DFT results

Compound & Symmetry & Case & Theory & Remark & Result \\
\hline
stibnite antimony trisulfide & Pnma & Ta_Sb, Wyckoff position 4c, coordinated by 5 S at an average distance of 2.70 Å & r2SCAN+rVV10 with HSE06 band edges & a lower state may be missing; spin-orbit coupling matters here, and is left out; less sure for a partly filled d or f shell; a charge may not be stable & (-/2-) double acceptor level above the valence band 1.67 eV; (-/2-) double acceptor level below the conduction band 0.15 eV \\
bilayer of H-WSTe (S-W-Te from the bottom) in AbA CaC stacking & - & anion positions in capital letters, lowest atomic plane first & HSE06 on r2SCAN+rVV10 geometries & not checked against measurements & valence band maximum at the Γ point with respect to the top-surface vacuum level -3.182 eV; layer-projected weight of the valence band maximum (VBM) on layer 1 from the bottom 98 %; layer-projected weight of the valence band maximum (VBM) on layer 2 from the bottom 2 %; conduction band edge at K with respect to the vacuum level above the slab -2.910 eV; layer 1 character of the conduction-band minimum (bottom layer = 1) 0.00 %; layer 2 character of the conduction-band minimum (bottom layer = 1) 100 % \\
intermediate in the gas-phase formation of PtH(SiCl₃)(CH₃)₂ from Pt(CH₃)₂ and SiHCl₃ via oxidative addition & - & on the singlet surface, new bonds made with the old ones still present & PW6B95-D3(BJ)//ωB97X-D3(BJ) & not checked against measurements & H − H(separated reactants) at 298 K -98.3 kJ/mol \\
rhodium & Fm3̄m & randomly distributed substitutional As on Rh sites, 12.0 defects per 100 lattice sites, static lattice, directionally averaged & LDA + Kubo-Greenwood on PBEsol geometries & - & residual resistivity ρ0 46.4 μΩ-cm; ρ_res/c (c = defect concentration) 3.9 μΩ cm per % of sites \\